Crystal  Space group  Method  Result
LiAgCuO₂  C2/m  DFT (r2SCAN)  heat of formation -1.00 eV/atom
K4MnN3  C2/m  DFT (r2SCAN)  heat of formation -0.26 eV/atom
Na₂CrCl₄  P2₁/c  DFT (r2SCAN)  net spin moment 0.00 Bohr magnetons per atom
La2Pd3Al5  Ibam  DFT (r2SCAN)  crystal density 6.12 g/cm^3; decomposition energy ΔE_d (compound minus competing phases) 21 meV per atom; cohesion energy 4.63 eV/atom; DOS at E_F 0.50 per eV per atom